Calculated properties

Task: estimate the PBEsol result for orthorhombic PtCo$_{2}$Fe (110) [Pmmm] (film thickness 6.3 Å).
Answer: net moment 1.68 μB/atom

Q: What does RPBE+D3 give for a free-standing 2D crystal of monoclinic SnSSe [C2/m] (3L)?
A: The ionization energy is 6.07 eV.

Task: estimate the PBEsol result for rhombohedral GaZnPtSr (11$\bar{2}$0) [R3m] (film thickness 8.7 Å).
Answer: mean distance to the nearest neighbour 2.646 Å, distance between the film's outermost nuclei 6.915 Å and shortest distance between two atoms 2.462 Å

Q: What does LDA give for wurtzite SnC (11$\bar{2}$0) [P6$_{3}$mc] (hydrogen-terminated film, 7.1 Å thick)?
A: The distance between the film's outermost nuclei other than H is 5.293 Å and the shortest distance between two atoms other than H is 2.146 Å.

Task: estimate the PBE result for hexagonal PdRh [P$\bar{6}$m2].
Answer: lattice constant a 2.748 Å, lattice constant c 4.510 Å, density 11.78 g/cm³, mean distance to the nearest neighbour 2.748 Å and mean distance from Pd to its 12 nearest neighbours 2.753 Å

Q: What does PBE+D3(BJ) give for a free-standing 2D crystal of triclinic SbAsP$_{2}$ [P1] (1-layer)?
A: The cleavage energy is 0.68 J/m2.

Task: estimate the r2SCAN result for the neutral V$_{La}$ defect in hexagonal Ir$_{3}$LaB$_{2}$ [P6/mmm] (36-atom cell, chemical potentials of the pure elements).
Answer: defect formation energy 3.03 eV

Q: What does PBEsol give for the (10-10) surface of LiSbTe2 [P-3m1] (14.8 Å film)?
A: The mean distance to the nearest neighbour is 2.889 Å, the distance between the film's outermost nuclei is 13.41 Å and the shortest distance between two atoms is 2.815 Å.

Q: What does r2SCAN give for the Zn$_{Ga}$ defect in monoclinic ordered Al$_{1.5}$Ga$_{0.5}$O$_{3}$ [Cm] (sublattice concentration 1/4) (remark: doubtful: it includes the strain energy of another functional's geometry)?
A: The substitution energy is 3.38 eV.

Task: estimate the PBE+U result for LiAgFeNi3O8 [R3m] (remark: doubtful: it includes the strain energy of another functional's geometry).
Answer: energy of mixing from Li2FeNi3O8 and Ag2FeNi3O8 in the R-3m structure -56.22 meV/atom

Q: What does r2SCAN give for a free-standing 2D crystal of W$_{3}$Se$_{4}$S$_{2}$ (remark: doubtful: the cell and its end members may not have kept one structure)?
A: The energy of mixing from WS2 and WSe2 as such sheets is -1.616 meV/atom.

Q: What does PET-OMAD-S (machine-learned potential) give for rhombohedral Hg$_{2}$AsI [R3m]?
A: The volume is 33.2 Å³/atom.

Task: estimate the LDA+U result for the (11-20) surface of Mg2CdZnO4 [R3m] (7.8 Å film) (remark: doubtful: it includes the strain energy of another functional's geometry).
Answer: surface energy 1.78 J/m2

Q: What does PBEsol give for Sn2Ge3S2Te3 [Cm]?
A: The calculated band gap is 0.21 eV.

Q: What does PBEsol give for the Nb$_{Hf}$ defect in tetragonal HfO$_{2}$ [P4$_{2}$/nmc] (-2% biaxial strain in the (001) plane, 1/8 doping)?
A: The net spin moment of the cell is 1 μB.

Task: estimate the PET-OMat-S (machine-learned potential) result for a neutral Bi vacancy in BiSbTe3 [C2/m] (30-atom cell, from the pure elements) (remark: doubtful: it includes the strain energy of another functional's geometry).
Answer: defect formation energy 1.39 eV

Q: What does PBEsol give for rhombohedral SnP$_{3}$ (10$\bar{1}$1) [R$\bar{3}$m] (film thickness 16.3 Å)?
A: The mean distance to the nearest neighbour is 2.325 Å, the distance between the film's outermost nuclei is 14.12 Å and the shortest distance between two atoms is 2.193 Å.

Task: estimate the PBE result for orthorhombic NiCoTi$_{2}$Si$_{2}$ (100) [Pmn2$_{1}$] (film thickness 3.7 Å).
Answer: work function 4.53 eV

Q: What does PBE+D3 give for hexagonal HgCaAs [P$\bar{6}$2m] (remark: doubtful: it includes the strain energy of another functional's geometry)?
A: The energy of formation is -0.62 eV/atom.

Task: estimate the LDA result for SiWO4 [Cmmm].
Answer: calculated band gap 0.00 eV

Q: What does r²SCAN+SOC give for tetragonal LaSH [P4/nmm] (remark: doubtful: it includes the strain energy of another functional's geometry)?
A: The energy of formation is -1.81 eV/atom.

Q: What does PBE give for B1 LaAs (001) (film thickness 6.2 Å)?
A: The density of states within about 0.2 eV of the Fermi level is 0.062 states/eV per atom.

Task: estimate the r2SCAN result for trigonal ordered CdSe$_{0.5}$Te$_{0.5}$ (11$\bar{2}$0) [P3m1] (film thickness 6.7 Å).
Answer: ionization energy 5.85 eV

Task: estimate the PBEsol result for a neutral Sb vacancy in rhombohedral Sb [R-3m] (32-atom cell).
Answer: density of states within about 0.4 eV of the Fermi level 0.365 states/eV per atom

Task: estimate the vdW-DF2 result for the (010) surface of HfTiGe2 [Amm2] (3.8 Å film).
Answer: work function 3.98 eV

Task: estimate the LDA result for the (010) surface of Cd2HgSTe2 [Imm2] (8.9 Å film).
Answer: electron affinity 4.57 eV

Q: What does PBE give for rhombohedral ordered In$_{0.5}$Al$_{0.5}$P$_{0.5}$Sb$_{0.5}$ [R3m]?
A: The density of states within about 0.4 eV of the Fermi level is 0.099 states/eV per atom.

Q: What does PBEsol+D3(BJ) give for monoclinic Al$_{2}$B$_{2}$As$_{3}$Sb (010) [Cm] (film thickness 7.4 Å) (remark: doubtful: it includes the strain energy of another functional's geometry)?
A: The surface energy is 1.02 J/m2.

Task: estimate the PBEsol result for the neutral V$_{W}$ defect (next to 8 W) in tetragonal W$_{3}$Nb$_{2}$ [I4/mmm] (calculated in a cell of 25 atoms).
Answer: density of states within about 0.4 eV of the Fermi level 0.742 states/eV per atom

Task: estimate the PBE result for monoclinic Mo$_{6}$C$_{5}$ (110) [C2/m] (film thickness 13.3 Å).
Answer: surface energy 1.87 J/m2

Task: estimate the HSE06 result for the (010) surface of Lu2YN3 [Immm] (9.6 Å film).
Answer: ionization energy 3.65 eV

Task: estimate the r2SCAN result for a free-standing 2D crystal of monoclinic ordered W$_{0.5}$Mo$_{0.5}$Te$_{2}$ [C2/m] (2L).
Answer: electron affinity 3.77 eV